{"compound": "a-Ge₂₆Te₇₄", "method": "DFT-r2SCAN", "remark": "a learned potential made the glass", "static dielectric constant": 33.1}
{"compound": "a-Zr₀.₆₃Al₀.₃₇O₁.₈₁₅", "method": "DFT-r2SCAN", "remark": "a learned potential made the glass", "static dielectric constant": 18.3}
{"compound": "a-Ti₀.₅₂Si₀.₄₈O₂", "method": "DFT-r2SCAN", "remark": "a learned potential made the glass", "static dielectric constant": 10.0}
{"compound": "a-Ta₀.₆Pb₀.₃₃Si₀.₀₇O₁.₉₇", "method": "DFT-r2SCAN", "remark": "a learned potential made the glass", "static dielectric constant": 16.7}
{"compound": "a-As₁₀Ge₂₄Se₂₄Te₄₂", "method": "DFT-r2SCAN", "remark": "a learned potential made the glass", "static dielectric constant": 17.6}
{"compound": "a-Hf₀.₅₈Ta₀.₃Si₀.₁₂O₂.₁₅", "method": "DFT-r2SCAN", "remark": "a learned potential made the glass", "static dielectric constant": 15.7}
{"compound": "amorphous Si77Li23 oxide", "method": "DFT-r2SCAN", "remark": "a learned potential made the glass", "static dielectric constant": 5.21}
{"compound": "a-Hf₀.₅₈Zr₀.₂₅Al₀.₁₂Sc₀.₀₅O₁.₉₁₅", "method": "DFT-r2SCAN", "remark": "a learned potential made the glass", "static dielectric constant": 18.8}